DFT results

compound, system, method, remark, result
CH₃(a) → CH₂(a) + H(a) on the Mo(321) facet, -, optB88-vdW//rev-vdW-DF2, not checked against measurements, ΔrE for separately adsorbed species -0.02 eV
reaction TiCl4* + SiI3* → TiCl3* + SiClI3* on Si-terminated C49-TiSi2(021) (axes a < c < b), -, rev-vdW-DF2, this method puts whole depositions too far uphill; the surface itself rearranges; an adsorbate has partly split, ΔrE for separately adsorbed species 0.11 eV
low-cristobalite SiO₂(101) carrying 4.9 single (Q³) SiOH groups per 100 Å², "reaction O-SiH2I* + NH2 → O-SiHI* + NH3 (hydrogen abstraction by a radical; following O-H* + SiH2I2 → O-SiH2I* + HI; the grafted Si is bonded to one O of the surface), in-plane supercell area of 1.63 nm²", RPBE//r2SCAN+rVV10, not checked against measurements, "reaction energy from separated reactants to separated products -1.04 eV; reaction energy ΔEr before product desorption, referenced to the separated reactants -1.36 eV; desorption energy of the gaseous byproduct 0.32 eV"
bare Ru(0001), "reaction iPrOH → C3H7O* + H* (by C-H scission; iPrOH = isopropanol), 1.01 nm² cell", optB88-vdW//r2SCAN+rVV10, not checked against measurements, adsorbed-product state energy with respect to the isolated reactants (with annealing of the surface) -1.00 eV
OH-terminated a-MoO₃ (4.1 OH/nm²) as a model for molybdenum native oxide, "reaction O-[C6H11]* + HfCl4 → O-HfCl3* + [C6H11]Cl at a full inhibitor layer of 3-hexyne (bound by hexyne + H* → C6H11*; 2.7 per nm²), A = 1.46 nm² per cell", optB88-vdW//r2SCAN+rVV10, not checked against measurements; one patch of a glass that a learned potential made; other bonds change too, adsorbed-product state energy with respect to the isolated reactants -0.69 eV; reaction energy from the separated reactants to the separated products -0.07 eV
the reaction Ni(tmeda)Cl2* + Si* → Ni(tmeda)Cl* + SiCl* on Ni/Si-terminated NiSi(111), tmeda: tetramethylethylenediamine, r2SCAN+rVV10//rev-vdW-DF2, this method puts whole depositions too far uphill, ΔrE for separately adsorbed species -1.56 eV
reaction Al(CH3)2(Cp)* → Al(CH3)2* + (Cp)* on Al/Ir-terminated IrAl(110), -, optB88-vdW//rev-vdW-DF2, this method puts whole depositions too far uphill, ΔrE for separately adsorbed species 0.19 eV
"TiN(111), with a full layer of O in the places of the next N, and H on one O in three", "reaction OH* + aniline → NHPh* + H2O, 0.93 nm² cell", RPBE//r2SCAN+rVV10, not checked against measurements, adsorbed-product state energy with respect to the isolated reactants 1.49 eV; reaction energy from the separated reactants to the separated products 1.78 eV; desorption energy E_des of the gas-phase product 0.28 eV
"H-covered Si(001)-2×1, with its top three layers of Ge", "reaction H* + H* → H2(g) (recombinative desorption) at the two atoms of one dimer (Ge-H and Ge-H), A = 2.36 nm² per surface cell", HSE06-D3(BJ)//r2SCAN+rVV10 with a ωB97M-V cluster correction, not checked against measurements; other bonds change too; the surface rearranged as it relaxed, "ΔE_rxn (separated products) 1.49 eV; ΔEr to the adsorbed product state, prior to desorption 1.39 eV; desorption energy E_des (gaseous product) 0.10 eV"
the reaction Ti(N(CH3)2)* → Ti(CH3NCH2)* + H* on Si-terminated TiSi(210) (axes b < c < a), -, optB88-vdW//rev-vdW-DF2, this method puts whole depositions too far uphill, ΔrE for separately adsorbed species 0.29 eV
"hydroxylated monoclinic ZrO2(-111), with 4.5 bridging OH per nm²", "reaction O-Zr(C5H5)(NMe2)2* + O3 → O-Zr(NMe2)2(C5H5O3)* (oxidant's insertion; following O-H* + ZrCp(NMe2)3 → O-Zr(C5H5)(NMe2)2* + HNMe2; the grafted Zr is bonded to two O of the surface), 1.33 nm² cell", r2SCAN+rVV10, not checked against measurements, energy of the product relative to the separated reactants -1.16 eV
OH-terminated amorphous Al₂O₃ (7.2 OH nm⁻²), "reaction O-H* + WF6 → O-WF5* + HF at a full inhibitor layer of aniline (bound by aniline + OH* → C6H6N* + H2O; 4.5 per nm²), less one molecule per cell,, A = 1.11 nm² per cell", r2SCAN+rVV10, not checked against measurements; one patch of a glass that a learned potential made; other bonds change too; the slab has a lower form, reaction energy from the separated reactants to the separated products 0.06 eV
splitting of chemisorbed SiH₂Cl₂ into adsorbed SiH₂Cl and a chlorine adatom on Si-terminated NiSi₂(111), -, optB88-vdW//rev-vdW-DF2, not checked against measurements, ΔrE for separately adsorbed species -0.86 eV
the reaction Al(CH3CH(CH2)CH3)(CH2CHCH2)* → Al(CH2CHCH2)* + CH3CH(CH2)CH3* on Al/Co-terminated CoAl(110), -, r2SCAN+rVV10//rev-vdW-DF2, this method puts whole depositions too far uphill; the slab's lower magnetic state isn't used, ΔrE for separately adsorbed species 0.01 eV
the reaction SiF3N(CH3)2* → SiF2N(CH3)2* + F* on Ni-terminated δ-Ni2Si(100) (axes b < a < c), -, RPBE//rev-vdW-DF2, not checked against measurements, ΔrE for separately adsorbed species -0.11 eV
reaction Hf(N(CH3)2)N* + H* → HfN* + HN(CH3)2* on Hf/N-terminated HfN(100), -, rev-vdW-DF2, this method puts whole depositions too far uphill; the program warned about an electronic state, ΔrE for separately adsorbed species 1.07 eV